Crystal & Space group & Case & Theory & Remark & Result \\
\hline
wurtzite InN & P6$_3$mc, #186 & Na$_\text{In}$ & r2SCAN & the spin is unsure; this charge state isn't settled & local magnetic moment on the Na atom in charge state 0, within its PAW sphere 0.01 μ_B; local magnetic moment on the Na atom in charge state -1, within its PAW sphere 0.00 μ_B \\
gas-phase reaction Al(CH3CH(CH3)O)(CH3)2 + SiH3OH → Al(CH3CH(CH3)O)(OSiH3)(CH3) + CH4 & - & second reactant: a molecular model of a lone silanol, in its smallest model; surface modeled: silica & ωB97M-V//ωB97X-D3(BJ) & - & Eckart tunneling correction factor for the highest transition state at 100 °C 1; Eckart tunneling correction factor for the highest transition state at 200 °C 1; Eckart tunneling correction factor for the highest transition state at 300 °C 1; Eckart tunneling correction factor for the highest transition state at 400 °C 1 \\
silicon oxycarbide (amorphous, 9 at% C, 0 at% H, model formula Si$_{42}$C$_{10}$O$_{64}$) & - & one CH4 molecule, one amorphous cell, at its Si10C1O9 ring bottleneck, nearest atom 2.34 Å from the center in the gas-free matrix, minimum penetrant–matrix distance H–O 2.04 Å & r²SCAN+rVV10 & the glass is a bond-switching model & jump distance 5.9 Å; maximum net displacement of a glass atom in the jump over the barrier 0.1 Å; E$_m$ of that single hop from its higher-energy site (coarser settings) 1.54 eV; E$_{TS}$ − E(deeper site) for that single hop at coarser settings 1.56 eV \\
the aqueous cleavage of the Si-Si bond of SiH3-SiH3 (a cluster model of silicon) by H3PO4 & - & 3 further explicit waters, etchant at 1 mol/L, direct path with no adduct & ωB97M-V/SMD//B3LYP-D4 & this method missed its lab check & G$_{rel}$ of the reactant complex (RC) at 25 °C, with the infinitely separated reactants set to zero 32.5 kJ/mol; Gibbs free energy of the transition state (Si–O formation, Si–Si cleavage and 2 H transfers) relative to the separated reactants at 25 °C 132.4 kJ/mol; Gibbs free energy of the product complex relative to the separated reactants at 25 °C -53.1 kJ/mol \\
Re(0001) whose terrace holds 3.8 F atoms per nm² & - & etch step *ReF3 + *F → ReF4(g) (the Re is an adatom, and takes F from the terrace), 1.05 nm² surface cell & rev-vdW-DF2//r²SCAN+rVV10 & not checked against measurements; the path was followed in a higher electronic state & reaction energy excluding product desorption 0.32 eV \\
rutile SnO2 & P42/mnm & N on O's site, charge +2, spin 1/2, about C1 symmetry, nucleus: Sn with 6 O at 1.99 to 2.29 Å, 3.3 Å from the atom with the most spin & DD-PBE0 on HSE06 geometries & this charge is never the stable one & ∫(ρ↑ − ρ↓) dV over the atom's Voronoi cell 0.007 electrons \\
bare, unpassivated (110) RuAl & - & surface Al atom (bonded to 6 Ru and 3 Al, and to Cl of the adsorbate; level with the adsorbate-free surface's top heavy atom) beside reacted SiHCl3 (split into Cl2Si (on Ru), H (on Ru) and Cl (on Al and Ru)), surface coverage 1.00 nm⁻² & PBEsol ΔSCF on r²SCAN+rVV10 geometries & its lab check passed, but had no case like this; its calibration, in a metal, may not carry over; other products may be lower & E$_B$(Al 2p3/2) (E$_F$ = 0, calibrated to one experimental line) 72.31 eV \\
reaction MoCl4* + Si* → MoCl3* + SiCl* on Si-terminated hexagonal MoSi2(10-11) & - & - & optB88-vdW//rev-vdW-DF2 & this method puts whole depositions too far uphill; the surface itself rearranges & reaction energy at infinite separation of the adsorbed species -0.88 eV \\